Calculated properties

According to r2SCAN on HSE06 geometries, Re substituting for Si (Re_{Si}) in 4H-silicon carbide (4H polytype, charge +1, spin 1, on the quasi-cubic site of Si, about C3v symmetry, nucleus: C with 4 Si at 1.87 to 1.90 Å, 4.75 Å from the atom with the most spin, mean of 6 alike) (remark: in a test radical the isotropic part was over 25% off the all-electron value) has an isotropic ¹³C hyperfine coupling a of 1.69 MHz and an axial ¹³C hyperfine coupling b (A∥ = a + 2b) of 0.27 MHz.
According to r2SCAN ΔSCF on r2SCAN+rVV10 geometries, a Co atom (bonded to 5 C and Co; one of 2 alike) of intact adsorbed dicobalt hexacarbonyl tert-butylacetylene on surface-fluorinated (1̄11)-oriented monoclinic HfO₂ (fluorine areal density 18.3 nm⁻²) (at a coverage of 0.76/nm²) (remark: its lab check passed, but had no case like this; the surface is metastable, as it has a lower form; its calibration, in a metal, may not carry over; a bond of the surface opens; less sure, as electrons probably drifted into a level that the hole pulls down; less sure for a transition metal in a compound) has a core-level Co 2p3/2 binding energy (from the vacuum level of the adsorbate-free surface, calibrated to one measured line) of 786.89 eV.
According to r2SCAN ΔSCF, O substituting for N paired with a N-on-B antisite defect (O_{N}–N_{B}) in h-boron nitride (at the measured lattice, charge +1, atom: B with 1 O at 1.38 Å and 2 N at 1.43 to 1.46 Å, 1.4 Å from the defect) (remark: such values missed their lab check, which had only other elements) has a core-level B 1s binding-energy shift (relative to the perfect crystal) of 1.65 eV, an initial-state part of the B 1s shift (relative to the perfect crystal) of 1.51 eV and a final-state (screening) part of the B 1s shift (relative to the perfect crystal) of 0.14 eV.
According to r2SCAN molecular dynamics, one impact of a neutral 35 eV Ar atom on clean Mo(110) (incidence: normal, aim offset: 0.1 Å from the highest Mo, impact parameters: 0.10 Å (Mo, top) and 1.47 Å (Mo, 2.1 Å below top), slab: 0 K) (remark: one trajectory, not a mean) has a kinetic energy of the reflected Ar of 8.59 eV, a share of its energy that the reflected Ar keeps of 24.5 %, an exit angle of the reflected Ar (from the normal) of 12 degrees and a scattering angle of the reflected Ar (from its incident direction) of 168 degrees.
At the harmonic transition-state theory on RPBE//rev-vdW-DF2 level, the reaction Ru(acac)2(CO)2* → Ru(acac)(CO)2* + acac* on Al-terminated RuAl(100) precovered with 1.9 acac per nm² (1.61 nm² cell, acac: acetylacetonate) (remark: an adsorbed state may be short-lived; the barrier may be far too high, as the path may not begin at the reactant's lowest pose; may be too fast, as any rise to the separated fragments isn't counted) shows a log10 of the forward rate constant in s⁻¹ (200 °C) of 2.0, a log10 of the forward rate constant in s⁻¹ (300 °C) of 4.1 and a log10 of the forward rate constant in s⁻¹ (400 °C) of 5.5.
At the r2SCAN level, an O atom (bonded to 5 Zn; 2.59 Å from the defect) at interstitial H (charge -1; as H on metal; nearest metals Zn at 1.6 Å, In at 1.8 Å, Zn at 2.4 Å, Zn at 2.9 Å and Zn at 3.1 Å) in amorphous In-Zn mixed oxide with a molar In-to-Zn ratio of 1:2 (remark: not checked against measurements; a learned potential made the glass; usually not the lowest form at this charge; without the cell's charged background, about 0.2 eV higher per unit of positive charge; with the core hole its sign may differ) shows an initial-state O 1s binding-energy shift (relative to its element's mean in the defect-free film) of 0.26 eV and an initial-state O 1s binding-energy shift (relative to the same atom without the defect) of -0.30 eV.
According to DD-r2SCAN, Si on Ge's site next to a vacancy of Ge in diamond-cubic Ge (Fd-3m) (net spin 2 μB at charge -2 and 1 μB at charge -3) (remark: the spin is unsure; the pair isn't bound at some charges; depends on the cell's size; from an extrapolated curve; such barriers missed their lab check, and real ones can be far lower) has a classical capture barrier from the configuration-coordinate curves (electron capture at charge -2) of 0.03 eV.
At the r2SCAN ΔSCF level, an O atom (neighbours Ga at 1.82 Å (which has 4 O), Ga at 1.87 Å (4 O), In at 2.15 Å (5 O); 2.58 Å from the defect) at an O vacancy holding one H (charge +1; as H on metal; the missing O was bonded to 2 In and 2 Ga; nearest metals Ga at 1.9 Å, In at 2.1 Å, In at 2.3 Å, Ga at 2.5 Å and Ga at 3.7 Å) in amorphous In-Ga mixed oxide with a molar In-to-Ga ratio of 1:2 (remark: not checked against measurements; a learned potential made the glass; the structure isn't a minimum in HSE06; without the cell's charged background, about 0.2 eV higher per unit of positive charge) shows a core-level O 1s binding-energy shift (relative to its element's mean in the defect-free film) of 0.98 eV.
At the r2SCAN+rVV10 level, the band of the antisymmetric C-H stretch of CH2 bonded to C and Zn (mixed with the antisymmetric C-H stretch of CH3 bonded to C; one mode per cell) at the reacting site after the step ZnEt2 → ZnEt* + Et* on bare Ir(111) (1.0 nm² cell) (remark: not checked against measurements; noisy force constants; the product may have lower forms) shows an infrared intensity (per cell, field normal to the surface) of 0.1 km/mol.
According to harmonic transition-state theory on optB88-vdW//rev-vdW-DF2, cleavage of fluorine from surface-bound AlHF₂, with AlHF and F both staying adsorbed, on NiAl(100) terminated by aluminum (remark: the same calculation in rev-vdW-DF2 missed its lab check on barriers) has a log10 of the forward rate constant in s⁻¹ (200 °C) of 8.5, a log10 of the forward rate constant in s⁻¹ (300 °C) of 9.3, a log10 of the forward rate constant in s⁻¹ (400 °C) of 9.9, a log10 of the backward rate constant in s⁻¹ (300 °C, per site at unit coverages) of 8.0 and a log10 of the reaction probability per collision from the gas (300 °C) of 0.0.
At the r2SCAN level, Si diffusing along the (101̄2)[12̄10] STGB of hcp Ru (remark: this method missed its lab check; may depend on the cell's width) shows an activation energy in the easiest direction minus the bulk's of -0.90 eV and an activation energy in the easiest direction minus the bulk's, plus the segregation energy of -1.97 eV.
At the r2SCAN level, an H atom (neighbours Zn at 1.59 Å (which has 3 O), In at 2.19 Å (5 O); nearest O at 2.51 and 2.69 Å) at an O vacancy holding two H (charge 0; as two H on metals; the missing O was bonded to 1 Ga and 3 Zn; nearest metals Zn at 1.9 Å, Zn at 2.0 Å, Zn at 2.5 Å, Ga at 3.2 Å and Zn at 3.3 Å) in amorphous In-Ga-Zn-O (In:Ga:Zn = 2:1:3) (remark: such values missed their lab check, which had only other elements; a learned potential made the glass) shows a quadrupole coupling C_Q of ²H of 0.056 MHz and a field-gradient asymmetry η of 0.30.
At the rev-vdW-DF2 level, the band of the C-C stretch of CH3 bonded to C (mixed with the rock of CH3 bonded to C; the 2nd highest in wavenumber of 3 such; one mode per cell) at the reacting site after the step O-H* + Mo(NtBu)2(NMe2)2 → O-Mo(NtBu)2(NMe2)* + HNMe2 on α-cristobalite SiO₂(101) surface with 4.9 single silanol groups per nm² (cell covering 1.6 square nanometres) (remark: such values missed their lab check in r2SCAN+rVV10; the product may have lower forms) shows a harmonic wavenumber of 897 cm-1.
According to rev-vdW-DF2, a single Zn adatom on bare tetragonal W2N(001), of the β-Mo2N type (remark: the surface is metastable, as it has a lower form) has a distance to the nearest W atom (at the easiest hop's saddle) of 2.63 Å, a height above the clean surface's outermost atom (at the easiest hop's saddle) of 2.36 Å, a Bader charge (at the easiest hop's saddle) of 0.04 e and a magnitude of its Hirshfeld spin moment (at the easiest hop's saddle) of 0.00 μB.
According to r2SCAN, an Bi atom occupying an Ti site in amorphous Ti₃₅Al₁₅N₅₀ (unweighted average over sites) (remark: not checked against measurements; a learned potential made the glass; some hops don't start from their lowest state; some hops differ from the host atom's; only 1 site gave a value; sites were chosen for an easy hop of the host's atom) has a binding energy to a neighbouring Ti vacancy (positive if they attract) of 0.56 eV and an activation energy of the vacancy hop relative to Ti's own (barrier difference less binding) of -1.11 eV.
According to HSE06, a Ge-site vacancy paired with Sb substituting for Ge (V_{Ge}–Sb_{Ge}) in rutile germanium dioxide (P4₂/mnm, tetragonal) (charge -2, spin 1/2, about C1 symmetry, nucleus: Ge with 6 O at 1.85 to 1.91 Å, 1.91 Å from the atom with the most spin) has a quadrupole coupling eQVzz/h of ⁷³Ge of 14.2 MHz, a field-gradient asymmetry η of 0.36, a net spin on the atom (in its Voronoi cell) of -0.008 electrons, a net s spin on the atom (in its PAW sphere) of -0.004 electrons, a net p spin on the atom (in its PAW sphere) of -0.008 electrons and a net d spin on the atom (in its PAW sphere) of -0.001 electrons.
According to HSE06 on r2SCAN geometries, an O atom (bonded to 1 Ga and 2 Zn at 1.82 to 1.96 Å) in amorphous Ga-Zn mixed oxide with a molar Ga-to-Zn ratio of 1:1 (defect-free, melt-quenched sample 4) (remark: such values missed their lab check; a learned potential made the glass) has a quadrupole coupling C_Q of ¹⁷O of 5.33 MHz.
At the RPBE ΔSCF on r2SCAN+rVV10 geometries level, an Al atom (in C4H10AlO; bonded to O and C, and to 3 Cu of the surface) of the adsorbed product of the step AlMe2(OiPr) → AlMe(OiPr)* + Me* on clean Cu(111) (at a coverage of 1.14/nm²) (remark: its lab check passed, but had no case like this; its calibration, in a metal, may not carry over; the product may have lower forms) shows a core-level Al 2p3/2 binding energy (from the Fermi level, calibrated to one measured line) of 72.89 eV.
At the LC-ωPBE-D3(BJ)/SMD//B3LYP-D4 with no outer waters level, the aqueous conversion of [VCl5(H2O)]⁻ (octahedral, doublet) to [VCl5]⁻ (trigonal bipyramidal, doublet) (balanced by liquid water) (remark: not checked against measurements) shows a standard Gibbs energy change at 25 °C of 4.3 kJ/mol.
According to r2SCAN on HSE06 geometries, Li substituting for Zr (Li_{Zr}) in monoclinic zirconia (P2₁/c, monoclinic) (charge -2, spin 1/2, about C1 symmetry, nucleus: O with 3 Zr at 2.03 to 2.18 Å, 2.85 Å from the atom with the most spin) (remark: this charge is never the stable one; in a test radical the isotropic part was over 25% off the all-electron value) has an isotropic ¹⁷O hyperfine coupling a of -7.80 MHz and an axial ¹⁷O hyperfine coupling b (A∥ = a + 2b) of -7.13 MHz.
At the PBEsol on HSE06 geometries level, Mg substituting for Ga paired with Li substituting for Ga (Mg_{Ga}–Li_{Ga}) in gallium nitride (GaN) (charge -1, spin 1, about Cs symmetry, nucleus: Mg with 4 N at 2.02 to 2.05 Å, part of the defect, 2.04 Å from the atom with the most spin) shows a quadrupole coupling eQVzz/h of ²⁵Mg of 5.18 MHz and a net spin on the atom (in its Voronoi cell) of 0.005 electrons.
According to ωB97M-V without VV10//ωB97X-D3(BJ), gaseous VH(OEt)3 (name: triethoxohydridovanadium) has a dipole moment of 1.32 D.
At the LAK on r2SCAN geometries level, an O atom (bonded to 3 In and 1 Ga; 2.87 Å from the defect) at an O vacancy (charge +2; the missing O was bonded to 3 In; nearest metals In at 2.2 Å, In at 2.5 Å, In at 3.1 Å, Ga at 3.5 Å and In at 3.5 Å) in amorphous In-Ga-Zn-O (In:Ga:Zn = 3:1:1) (remark: such values missed their lab check; a learned potential made the glass) shows a quadrupole coupling C_Q of ¹⁷O of -2.97 MHz.
According to DD-PBE0 on HSE06 geometries, a native O interstitial paired with Si substituting for Al (Oᵢ–Si_{Al}) in alpha-alumina (charge 0, spin 1/2, about C1 symmetry, nucleus: O with 1 Si at 1.70 Å and 3 Al at 1.90 to 2.02 Å, 2.08 Å from the atom with the most spin) (remark: this charge is never the stable one) has an isotropic ¹⁷O hyperfine coupling a of -41.5 MHz, an axial ¹⁷O hyperfine coupling b (A∥ = a + 2b) of -7.19 MHz, a quadrupole coupling eQVzz/h of ¹⁷O of 2.25 MHz and a net spin on the atom (in its Voronoi cell) of 0.040 electrons.
At the B3LYP-D4/C-PCM level, the third intermediate in the aqueous cleavage of the Si-O bond of SiF3-OTi(OH)3 (a cluster model of a silicate of Ti) by HF2⁻ (3 further explicit waters, etchant at 1 mol/L, associative path; at this point: adduct) shows a Si-O distance (bond to the leaving group) of 1.810 Å.
At the harmonic transition-state theory on RPBE//rev-vdW-DF2 level, the reaction [CH3][N]1[Si]2[N]([CH3])[C]12[CH3]* → cyclo[C(CH3)(NCH3)N(CH3)Si]* on Ni(111) (remark: further bonds break past the saddle) shows a log10 of the forward rate constant in s⁻¹ (200 °C) of -5.8, a log10 of the forward rate constant in s⁻¹ (300 °C) of -3.0 and a log10 of the forward rate constant in s⁻¹ (400 °C) of -1.0.
At the HSE06 level, the F-decorated V_O near the interface of SiO₂ on relaxed (unstrained) Si₀.₅Ge₀.₅(001) (z = 0.0 Å into amorphous SiO₂, with z = 0 at interface 1) (remark: one site in one model) shows a net spin moment (charge state +1) of 0.00 μB, a length of the F atom's shortest bond, to Si (charge state +1) of 1.736 Å and an intrinsic atomic orbital (IAO) charge of the F atom (charge state +1) of -0.46 e.
At the r2SCAN+rVV10 level, layered hexagonal phase of GaN containing zinc at 8.33% and titanium at 8.33% of the cation sites, constrained to stay flat (Ga₄₀Zn₄Ti₄N₄₈ SQS supercell, one configuration, coherent with wurtzite (0001) at +2% biaxial strain) shows a mean Bader charge of Ga of 1.70 e, a mean Bader charge of Zn of 1.13 e, a mean Bader charge of Ti of 2.06 e and a mean Bader charge of N of -1.68 e.
According to r2SCAN on HSE06 geometries, an interstitial H atom paired with B substituting for In (Hᵢ–B_{In}) in indium phosphide (InP) (charge 0, spin 1/2, about C3v symmetry, nucleus: In with 4 P at 2.55 to 2.56 Å, 6.29 Å from the atom with the most spin, mean of 3 alike) (remark: this charge is never the stable one; the isotropic part lacks core polarization; in a test radical the isotropic part was over 25% off the all-electron value) has an isotropic ¹¹⁵In hyperfine coupling a of 31.8 MHz and an axial ¹¹⁵In hyperfine coupling b (A∥ = a + 2b) of 3.20 MHz.
At the rev-vdW-DF2 on r2SCAN+rVV10 geometries level, the reaction Sr-O + NH3 → Sr-NH2 + H-O of one molecule with one Sr-O bond in non-crystalline SrTiO₃ (at one 2.41 Å bond chosen for a low-lying TS, where the attacked Sr has 7 O neighbors and the leaving O has 2 Ti and 1 Sr, at 106° and 159° to the bond) (remark: barely checked against measurements; a learned potential made the glass; other bonds change too; probably about 0.2 eV too low, to judge by coupled cluster on molecules; the search is unsure in glasses with a metal; includes the molecule's move from another atom, where it may react more easily; the attacked bond doesn't fully break) shows an activation barrier (from the molecule's lowest state beside the bond) of 0.76 eV.
At the r2SCAN + T-matrix and Boltzmann transport level, Sr substituting for In (Sr_{In}) in indium gallium zinc oxide (ZnInGaO₄) (R3m, rhombohedral) (ordered host, defect charge -1, carrier scattering of phonons omitted, direction-averaged) (remark: this method missed its lab check on dopants that give free carriers; the defect's scattering is probably a little low; the real, disordered material conducts heat much less well) shows a threshold defect concentration (lowering the lattice thermal conductivity at 300 K by 10%) of 1.8e+20 cm⁻³.
At the HSE06 level, Ni substituting for Si (Ni_{Si}) in zinc-blende Si₀.₅Ge₀.₅ (an ordered alloy, charge -2, spin 1, about C3v symmetry, nucleus: Si with 4 Ge at 2.37 to 2.41 Å, 3.84 Å from the atom with the most spin, mean of 3 alike) (remark: the isotropic part lacks core polarization) shows an isotropic ²⁹Si hyperfine coupling a of -8.48 MHz and an axial ²⁹Si hyperfine coupling b (A∥ = a + 2b) of -1.24 MHz.